## HBr adsorbed on α-cristobalite SiO2(101) with 4.9 single silanols per nm², coverage 0.61 per nm², intact
r²SCAN+rVV10 results
net Bader charge of the adsorbate: -0.02 e
adsorption-induced vacuum level shift: 0.10 eV

## adsorbed acetylacetonato complex MoO(acac) on Mo(321), acac: acetylacetonate
rev-vdW-DF2 results
net Bader charge of the adsorbate: -2.20 e
work function change upon adsorption at one adsorbate per 1.11 nm²: -0.58 eV
wavenumber of the stiffest harmonic adsorbate mode: 3019 cm^-1

## HfI4 adsorbed on bare RuAl(110), coverage 1.00 per nm², intact
r²SCAN+rVV10 results
remark: partly dissociated, with a bond stretched by over 18%
net Bader charge of the adsorbate: -0.34 e
ΔΦ: -0.58 eV

## cyclo-C(CC)CCCCHCH_ads at the Ru(10-11) surface
rev-vdW-DF2 results
net Bader charge of the adsorbate: -1.49 e
work function change upon adsorption at one adsorbate per 0.93 nm²: -0.36 eV
wavenumber of the stiffest harmonic adsorbate mode: 3091 cm^-1

## N2 adsorbed at the bare (-111) face of monoclinic HfO2, molecular adsorption, coverage 0.76 nm⁻²
r²SCAN+rVV10 results
net Bader charge of the adsorbate: 0.00 e
adsorption-induced vacuum level shift: -0.18 eV

## Hf(MeCp)2Me(OMe) adsorbed on amorphous Al2O3 with 7.2 OH per nm², molecular adsorption, coverage 0.45 nm⁻²
r²SCAN+rVV10 results
remark: one small patch, and a learned potential made the glass; the surface is metastable, as it has a lower form; a bond of the surface opens
net Bader charge of the adsorbate: -0.08 e
adsorption-induced vacuum level shift: -0.14 eV

## BH adsorbed on Ir(211)
rev-vdW-DF2 results
net Bader charge of the adsorbate: 0.16 e
work function change upon adsorption at one adsorbate per 1.09 nm²: 0.02 eV
wavenumber of the stiffest harmonic adsorbate mode: 2445 cm^-1

## adsorbed PCl3 on bare W(110), molecular adsorption, coverage 0.88 nm⁻²
r²SCAN+rVV10 results
remark: at best metastable, as a reacted form is lower in r2SCAN+rVV10
net Bader charge of the adsorbate: -0.72 e
ΔΦ: -0.18 eV

## CH3NC(CH3)O adsorbed on Ni(111)
rev-vdW-DF2 results
net Bader charge of the adsorbate: -0.48 e
work function change upon adsorption at one adsorbate per 0.85 nm²: -1.05 eV
wavenumber of the stiffest harmonic adsorbate mode: 3066 cm^-1

## MoO2Cl2 adsorbed on monolayer WSe2 (freestanding), molecular adsorption, coverage 0.66 nm⁻²
r²SCAN+rVV10 results
net Bader charge of the adsorbate: -0.04 e
adsorption-induced vacuum level shift: 0.15 eV

## ZrCl4/r-TiO2(110) (clean), molecular adsorption, coverage 0.87 nm⁻²
r²SCAN+rVV10 results
remark: at best metastable, as a reacted form is lower in r2SCAN+rVV10
net Bader charge of the adsorbate: 0.04 e
adsorption-induced vacuum level shift: 1.12 eV

## HfCp2Me2 adsorbed on β-Si3N4(0001) with 6.0 F and 6.0 NH per nm², molecular adsorption, coverage 0.67 nm⁻²
r²SCAN+rVV10 results
remark: at best metastable, as a reacted form is lower in r2SCAN+rVV10
net Bader charge of the adsorbate: 0.04 e
adsorption-induced vacuum level shift: -0.09 eV

## Mo((CH3)3CNH)((CH3)3CN)(NH2) adsorbed on Mo/N-terminated β-Mo2N(001)
rev-vdW-DF2 results
remark: the program warned about an electronic state
net Bader charge of the adsorbate: -0.75 e
work function change upon adsorption at one adsorbate per 1.62 nm²: -0.85 eV
wavenumber of the stiffest harmonic adsorbate mode: 3420 cm^-1

## CH3C/Rh(211)
rev-vdW-DF2 results
net Bader charge of the adsorbate: -0.21 e
work function change upon adsorption at one adsorbate per 1.07 nm²: -0.37 eV
wavenumber of the stiffest harmonic adsorbate mode: 2983 cm^-1

## AlH(CH2CHCH2) adsorbed on the Al/Rh termination of RhAl(110)
rev-vdW-DF2 results
net Bader charge of the adsorbate: 0.86 e
work function change upon adsorption at one adsorbate per 1.01 nm²: -0.53 eV
wavenumber of the stiffest harmonic adsorbate mode: 3132 cm^-1

## CCHCO adsorbed on Cu(111)
rev-vdW-DF2 results
net Bader charge of the adsorbate: -0.40 e
work function change upon adsorption at one adsorbate per 0.9 nm²: -0.54 eV
wavenumber of the stiffest harmonic adsorbate mode: 3027 cm^-1

## CCN adsorbed on Al-terminated Al3Ti(110)
rev-vdW-DF2 results
net Bader charge of the adsorbate: -2.54 e
work function change upon adsorption at one adsorbate per 1.4 nm²: -0.05 eV
wavenumber of the stiffest harmonic adsorbate mode: 1810 cm^-1

## CoCp adsorbed on Si-terminated CoSi2(111) precovered with 16.1 Si per nm², 1.12 nm² cell
rev-vdW-DF2 results
net Bader charge of the adsorbate: -0.06 e
Δφ on adsorption: -1.03 eV
wavenumber of the stiffest harmonic adsorbate mode: 3144 cm^-1

## SiH2Cl/C54-TiSi2(111) (Si termination, Cl precoverage 10.3 nm⁻²), lateral cell area: 1.36 nm²
rev-vdW-DF2 results
remark: the surface itself rearranges; an adsorbed state may be short-lived; the layer has a lower arrangement that the search missed; may include a further rebuilding of the surface
net Bader charge of the adsorbate: 0.12 e
Δφ on adsorption: 0.02 eV
wavenumber of the stiffest harmonic adsorbate mode: 2262 cm^-1

## Ti(cyclo[CCHCHCHCH])(N(CH3)2)3 adsorbed on N/Ti-terminated TiN(100)
rev-vdW-DF2 results
net Bader charge of the adsorbate: -0.88 e
work function change upon adsorption at one adsorbate per 1.34 nm²: 0.10 eV
wavenumber of the stiffest harmonic adsorbate mode: 3116 cm^-1

## atomic F adsorbed on Si(111), with one OH on each top Si atom, at an adsorbate coverage of 0.87 per square nanometre
r²SCAN+rVV10 results
remark: an idealized termination; a bond of the surface opens
net Bader charge of the adsorbate: -0.90 e
adsorption-induced vacuum level shift: 0.28 eV
adsorbate spin magnetic moment from Hirshfeld partitioning (absolute value): 0.03 μB

## cyclo[CCCHCHCHCH] adsorbed on Si-terminated TiSi(210) (axes b < c < a)
rev-vdW-DF2 results
net Bader charge of the adsorbate: -1.50 e
work function change upon adsorption at one adsorbate per 0.97 nm²: -0.66 eV
wavenumber of the stiffest harmonic adsorbate mode: 3097 cm^-1

## adsorbed AsH3 on clean MgO(100), molecular adsorption, coverage 0.71 nm⁻²
r²SCAN+rVV10 results
net Bader charge of the adsorbate: -0.03 e
adsorption-induced vacuum level shift: -0.07 eV